Computed values

1. Nb2Ta2C5 (Cm, #8), biaxially strained by +1.2% in the (001) plane: PET-OMat-S (machine-learned potential) strain energy 5.669 meV per atom, average of the two in-plane principal stresses (tension taken as positive) 6.190 GPa
2. CuSr8N4 (R-3m, #166): optPBE-vdW (remark: doubtful: it includes the strain energy of another functional's geometry) formation energy from the elements -0.61 eV/atom
3. Zn2CuBa (R-3m, #166): MACE-MPA-0 (machine-learned potential) lowest q = 0 optical phonon frequency ν_opt (minus sign if imaginary) 48.11 cm^-1
4. Pt6CrZr (P4/mmm, #123): SevenNet-l3i5 (machine-learned potential) C44 81.49 GPa, Poisson's ratio (Voigt–Reuss–Hill average) 0.356, polycrystalline longitudinal elastic wave velocity v_l 4.232 km/s, transverse acoustic velocity v_T in polycrystalline form 2.003 km/s, Debye temperature from elastic wave velocities 266.6 K